DFT results

the CH3C(C)C(CH)CH3 + O → CH3C(C)C(C)CH3 + OH reaction with all species adsorbed on Ru(10-11) was studied in RPBE//rev-vdW-DF2 (remark: not checked against measurements), where its energy of reaction with all species adsorbed separately equals 0.13 eV.
the splitting of surface-bound Si2H6 into 2 surface-bound SiH3 fragments on molybdenum(110) with a pre-existing fluorine coverage of 7.1 atoms per nm² (simulation cell of 1.12 nm² in the surface plane) was studied in RPBE//rev-vdW-DF2 (remark: not checked against measurements; the layer rearranges into a higher form than its reference, and a lower one may exist; an adsorbate has partly split; an adsorbed state may be short-lived; it may split as it lands), where its energy of reaction with all species adsorbed separately equals -0.56 eV.
The reaction Ru(EtCp)2 → C14H17Ru* + H* (by C-H scission, and then H2O leaves to the gas; Ru(EtCp)2 = bis(ethylcyclopentadienyl)ruthenium) at a full inhibitor layer of aniline (bound by aniline + OH* → C6H6N* + H2O; 3.6 per nm²), less one molecule per cell, on wurtzite CoO(0001) with 5.7 bridging OH per nm² (a model of native cobalt oxide) (lateral cell area: 1.40 nm²) was studied in rev-vdW-DF2//r²SCAN+rVV10 (remark: not checked against measurements; other bonds change too; the reference layer relaxed to a lower form; this method nearly closes the oxide's gap), where its energy of the adsorbed products relative to the separated reactants equals 0.71 eV and its reaction energy to the fully separated products, referenced to the separated reactants equals 1.73 eV.
the dissociation step H2(a) → 2 H(a) over Ir(111) with an acac surface density of 3.1 nm⁻² (1.61 nm² cell, acac: acetylacetonate) was studied in RPBE//rev-vdW-DF2 (remark: not checked against measurements; an adsorbed state may be short-lived; only a state on top of the layer, and a chemisorbed one may have been missed; it may split as it lands; the layer rearranges into a lower form than its reference; the layer has a lower arrangement that the search missed; the search may have missed a lower arrangement of the layer), where its energy of reaction with all species adsorbed separately equals -0.29 eV.
Within optB88-vdW//r²SCAN+rVV10, the reaction Mo(CO)6 → Mo(CO)5* + CO at a full inhibitor layer of butylphosphonic acid (bound by BuPO3H2 + OH* → PC4H10O3* + H2O; 3.4 per nm²) on amorphous SiO2 film surface with an areal OH density of 4.1/nm² (lateral cell area: 1.45 nm²) (remark: not checked against measurements; one patch of a glass that a learned potential made; the slab has a lower form) is found to have an energy of the adsorbed products relative to the separated reactants of 1.41 eV and a reaction energy to the fully separated products, referenced to the separated reactants of 1.67 eV.
Within r²SCAN+rVV10, the reaction PH2* → PH* + H* (decomposition of an adsorbed fragment; the group's H moves to a surface Ge atom that is two bonds from its site, and its P atom bonds to a surface Ge atom that is two bonds from its site) at the two atoms of one dimer (Ge-PH2 and Ge-H) on otherwise clean Si(001)-2×1, with its top layer of Ge (2.36 nm² cell) (remark: not checked against measurements; a state with two lone dangling bonds may have a lower, spin-polarized form) is found to have a reaction energy (ΔE_rxn) of 0.35 eV.
Within r²SCAN+rVV10//rev-vdW-DF2, the reaction ring-C6* → chain-C6* on Al/Co-terminated CoAl(110) (chain-C6: a chain of bare carbon atoms, ring-C6: a ring of bare carbon atoms) (remark: not checked against measurements; the slab's lower magnetic state isn't used) is found to have an energy of reaction with all species adsorbed separately of -1.48 eV.
Within RPBE//rev-vdW-DF2, the decomposition of the HI adsorbate to H and I adatoms on aluminum-terminated Al3Ti(110) (remark: not checked against measurements) is found to have an energy of reaction with all species adsorbed separately of -1.28 eV.
the reaction NH2* → NH* + H* on Al/Sc-terminated Al3Sc(111) was studied in RPBE//rev-vdW-DF2 (remark: not checked against measurements), where its energy of reaction with all species adsorbed separately equals -0.44 eV.
the reaction CCHCHCCHC* → CHCCHCHC* + C* on Rh(111) precovered with 3.0 I per nm² (1.01 nm² cell) was studied in r²SCAN+rVV10//rev-vdW-DF2 (remark: not checked against measurements; the slab's lower magnetic state isn't used), where its energy of reaction with all species adsorbed separately equals -0.09 eV.
the reaction Ni(dmap)2* + H* → Ni(dmap)* + Hdmap* on Ni-terminated δ-Ni2Si(100) (axes b < a < c) (Hdmap: 1-dimethylamino-2-propanol, dmap: 1-dimethylamino-2-propoxide) was studied in rev-vdW-DF2 (remark: this method puts whole depositions too far uphill), where its energy of reaction with all species adsorbed separately equals -1.42 eV.
Within rev-vdW-DF2//r²SCAN+rVV10, the reaction O-H* + ZnEt2 → O-ZnEt* + C2H6 (first ligand exchange) on wurtzite-phase ZnO(0001) ALD starting surface with 5.6 bridging hydroxyls (OH) per nm² (1.08 nm² slab cell) (remark: not checked against measurements; other bonds change too; the polar slab has an unscreened field) is found to have a reaction energy with both reactants and products at infinite separation of -1.33 eV and a product desorption energy of 0.30 eV.
Within r²SCAN+rVV10, the reaction OH* + Hacac → acac* + H2O (Hacac = acetylacetone (enol)) on amorphous Al2O3 with 7.2 OH per nm² (1.11 nm² cell) (remark: not checked against measurements; one patch of a glass that a learned potential made; other bonds change too; the slab has a lower form) is found to have an energy of the adsorbed products relative to the separated reactants of -1.18 eV, a reaction energy to the fully separated products, referenced to the separated reactants of -0.27 eV and a by-product desorption energy of 0.91 eV.
the reaction SiCl3F* → SiCl3* + F* on Si-terminated TaSi2(10-12) was studied in rev-vdW-DF2 (remark: not checked against measurements), where its energy of reaction with all species adsorbed separately equals -0.46 eV.
Within optB88-vdW//rev-vdW-DF2, the reaction RuF4* → RuF3* + F* on Al-terminated RuAl(100) precovered with 11.2 F per nm² (1.07 nm² cell) (remark: this method puts whole depositions too far uphill; the surface itself rearranges; the layer rearranges into a higher form than its reference, and a lower one may exist) is found to have an energy of reaction with all species adsorbed separately of 0.44 eV.
The reaction MoO2Cl2 → MoO2Cl* + Cl* on unpassivated a-HfO2 slab without adsorbates (lateral cell area: 1.19 nm²) was studied in HSE06-D3(BJ)//r²SCAN+rVV10 (remark: not checked against measurements; one patch of a glass that a learned potential made; the path is probably at a poor site), where its energy of the adsorbed products relative to the separated reactants equals -3.00 eV.
The reaction SiH4 → SiH3* + H* (opening one of the surface's Si-Si bonds) on Si(110), with one H on each top Si atom (1.25 nm² cell) was studied in HSE06-D3(BJ)//r²SCAN+rVV10 (remark: not checked against measurements), where its energy of the adsorbed products relative to the separated reactants equals 0.70 eV.
Within r²SCAN+rVV10, the reaction Ru(tmm)(CO)3 → Ru(tmm)(CO)2* + CO* (Ru(tmm)(CO)3 = tricarbonyl(trimethylenemethane)ruthenium) at a full inhibitor layer of ethanol (bound by EtOH → C2H5O* + ½ H2; 5.4 per nm²) on clean (0001) facet of Co (lateral cell area: 1.47 nm²) (remark: not checked against measurements; a spectator ligand has slipped on or left its metal; the inhibitors move aside, over an unknown barrier) is found to have an energy of the adsorbed products relative to the separated reactants of -0.19 eV.
the dissociation of adsorbed HCl into adsorbed Cl and H on Al/Ni-terminated NiAl(110) was studied in RPBE//rev-vdW-DF2 (remark: not checked against measurements), where its energy of reaction with all species adsorbed separately equals -0.75 eV.
Within RPBE//rev-vdW-DF2, the reaction CH2CH* → CH2* + CH* on Si-terminated Mo5Si3(110) (remark: not checked against measurements) is found to have an energy of reaction with all species adsorbed separately of -0.12 eV.
Within r²SCAN+rVV10//rev-vdW-DF2, the surface reaction CH3CH2CH2(ads) → CH3CH2CH(ads) + H(ads) on C49-TiSi2(021) with Si termination (lattice parameters a < c < b) (remark: not checked against measurements) is found to have an energy of reaction with all species adsorbed separately of 0.46 eV.
the reaction MoO2NCl* + H* → MoO2N* + HCl* on Mo/N-terminated β-Mo2N(001) was studied in optB88-vdW//rev-vdW-DF2 (remark: this method puts whole depositions too far uphill), where its energy of reaction with all species adsorbed separately equals 1.77 eV.
Within HSE06-D3(BJ)//r²SCAN+rVV10, the reaction RuO4 → RuO3* + O* (with further changes of bonds, opening one of the surface's Si-N bonds) on amorphous Si3N4 slab terminated by F (4.3 per nm²) and NH (4.3 per nm²) (lateral cell area: 1.16 nm²) (remark: not checked against measurements; its edge-sharing tetrahedra may be unusually reactive; one patch of a glass that a learned potential made; the slab has a lower form) is found to have an energy of the adsorbed products relative to the separated reactants of -2.26 eV.
SiCl2CH2CHCH2(ads) → SiClCH2CHCH2(ads) + Cl(ads) on NiSi(111) with mixed Ni/Si termination was studied in RPBE//rev-vdW-DF2 (remark: not checked against measurements; the surface itself rearranges), where its energy of reaction with all species adsorbed separately equals -0.58 eV.
The etch step *NbO + *F → NbOF(g) (the Nb is an adatom, and takes F from the terrace) on Nb(110) with its terrace covered by 7.3 F per nm² (lateral cell area of 1.23 nm²) was studied in r²SCAN+rVV10 (remark: not checked against measurements), where its ΔE to the adsorbed final state, prior to desorption equals 0.15 eV and its E(adsorbed product, lowest form found) − E(reactant state) equals -0.21 eV.
Within rev-vdW-DF2, the reaction Al(N(CH3)2)2(Cp)* → Al(N(CH3)2)2* + (Cp)* on Al-terminated θ-CuAl2(001) (remark: this method puts whole depositions too far uphill) is found to have an energy of reaction with all species adsorbed separately of -0.13 eV.
The reaction [C4H9S]* + MoO2Cl2 → Cl* + [C4H9S]MoO2Cl at a full inhibitor layer of butanethiol (bound by BuSH + OH* → C4H9S* + H2O; 4.1 per nm²) on amorphous WO3 with 4.1 OH per nm² (a model of tungsten's native oxide) (1.46 nm² cell) was studied in rev-vdW-DF2//r²SCAN+rVV10 (remark: not checked against measurements; one patch of a glass that a learned potential made; the separated products may be too high), where its reaction energy to the fully separated products, referenced to the separated reactants equals 0.38 eV.
Within RPBE//r²SCAN+rVV10, the reaction SiH3* → SiH2* + H* (decomposition of an adsorbed fragment; the group's H moves to a surface Si atom that is three or more bonds from its site, and its Si atom bonds to a surface Si atom that is two bonds from its site) at the two atoms of one dimer (Si-SiH3 and Si-H) on otherwise clean Si(001)-2×1 with one P atom substituted at the nearest equivalent top-layer site that is not bonded to the site (2.36 nm² slab cell) (remark: not checked against measurements; a bare dimer is flat rather than buckled in some state) is found to have a reaction energy (ΔE_rxn) of -0.25 eV and a reaction energy to the product at the most stable site found of -0.67 eV.
Within r²SCAN+rVV10, the reaction O-H* + RuCp2 → O-Ru(C5H5)* + CpH (RuCp2 = bis(cyclopentadienyl)ruthenium) on TiN(111), with a full layer of O in the places of the next N, and H on one O in three (0.93 nm² cell) (remark: not checked against measurements) is found to have an energy of the adsorbed products relative to the separated reactants of 1.01 eV, a reaction energy to the fully separated products, referenced to the separated reactants of 1.06 eV and a by-product desorption energy of 0.05 eV.
Within RPBE//rev-vdW-DF2, the reaction Hf(N(CH3)2)2* → Hf(CH3NCH2)(N(CH3)2)* + H* on Si-terminated HfSi(210) (axes b < c < a) (remark: this method puts whole depositions too far uphill) is found to have an energy of reaction with all species adsorbed separately of 0.14 eV.
SiCl3CH3(ads) → CH3(ads) + SiCl3(ads) on PtSi(011) with Si termination, axes b < a < c was studied in RPBE//rev-vdW-DF2 (remark: not checked against measurements), where its energy of reaction with all species adsorbed separately equals -1.11 eV.
the decomposition of the WCl adsorbate to W and Cl adatoms on tungsten (110) was studied in rev-vdW-DF2 (remark: this method puts whole depositions too far uphill), where its energy of reaction with all species adsorbed separately equals -0.03 eV.